Computed values

[r²SCAN] carbon (C) (Fd-3m, no. 227), aluminum-boron pair (Al(C)–B(C)), charge state 0 (remark: such values missed their lab check; one k-point can split like atoms by about 0.3 eV): initial-state EB(defective) − EB(pristine) for C 1s, averaged over 3 atoms 1.8 Å from the defect center = -0.14 eV, initial-state EB(defective) − EB(pristine) for C 1s, averaged over 3 atoms 2.3 Å from the defect center = -2.18 eV, initial-state EB(defective) − EB(pristine) for C 1s, averaged over 2 atoms 2.8 Å from the defect center = -0.17 eV, initial-state EB(defective) − EB(pristine) for C 1s, averaged over 3 atoms 3.0 Å from the defect center = 0.72 eV, initial-state EB(defective) − EB(pristine) for C 1s, averaged over 3 atoms 3.4 Å from the defect center = 0.36 eV
[r²SCAN] 4H-carborundum, magnesium-nitrogen pair (Mg(Si)–N(C)), 4H, q = -1, Si site (4 × C at 1.88–1.89 Å) + C site (4 × Si at 1.88–1.90 Å) (remark: such values missed their lab check): average initial-state C 1s core-level shift (CLS, binding-energy scale) from pristine bulk for 2 atoms in the shell 2.6 Å from the defect center, lower in value of the shell's 2 environments = -1.62 eV, initial-state C 1s core-level binding energy shift relative to the pristine crystal for an atom 2.6 Å from the defect center (higher value of 2 inequivalent site types at that distance) = -1.52 eV, initial-state EB(defective) − EB(pristine) for C 1s, averaged over 2 atoms 3.2 Å from the defect center = -0.18 eV, initial-state EB(defective) − EB(pristine) for C 1s, averaged over 2 atoms 3.6 Å from the defect center = -0.17 eV, initial-state EB(defective) − EB(pristine) for C 1s, averaged over 2 atoms 3.8 Å from the defect center = -0.24 eV